At the DD-r²SCAN + one-dimensional multiphonon theory with HSE06 coupling level, the complex formed by a phosphorus-for-germanium substitution and a germanium-site vacancy in zinc-blende SiGe (chemically ordered alloy, total spin moment of 0 μ_B in the +1 charge state and 1 μ_B in the 0 charge state, with the 0 state in a metastable geometry) (remark: the same atoms are lower as another defect; such values missed their lab check badly, and real capture can be far faster) shows a direct multiphonon capture cross-section at 300 K (hole capture at charge 0) of 6.2e-14 cm².

At the r2SCAN meta-GGA level, an In atom (bonded to 4 O; 3.60 Å from the defect) at an O vacancy with one H 3.6 Å away (charge -1; as H on metal; the missing O was bonded to 4 Zn; the metals nearest to the vacant site are Zn at 1.6 Å, In at 1.6 Å, Zn at 1.9 Å, Zn at 3.3 Å and Zn at 3.5 Å) in a-InGaZnO (In:Ga:Zn = 1:3:6) (remark: not checked against measurements; a learned potential made the glass; metals trap two of the electrons, and in HSE06 such forms are almost never as stable as charge +1; without the cell's charged background, about 0.2 eV higher per unit of positive charge; with the core hole its sign may differ) shows an initial-state In 1s binding-energy shift (relative to its element's mean in the defect-free film) of 0.48 eV and an initial-state In 1s binding-energy shift (relative to the same atom without the defect) of 0.16 eV.

At the r2SCAN meta-GGA level, the complex formed by a phosphorus-site vacancy and the hydrogen interstitial in zinc-blende GaP (charge -1, Cs symmetry, local vibrational mode: the highest of 3, mainly a stretch of Ga-H) (remark: rough, as the stretch pulls hard on its neighbours) shows a harmonic wavenumber of 1583 cm-1, a harmonic wavenumber (64-site cell, one k-point) of 1583 cm-1 and a harmonic wavenumber (D in place of the defect's H) of 1128 cm-1.

According to r²SCAN with HSE06 band edges, a rhenium-for-zirconium substitution in HfZrO4 (space group P-1) (chemically ordered alloy) has a highest stable charge of 3 e and a lowest stable charge of -5 e.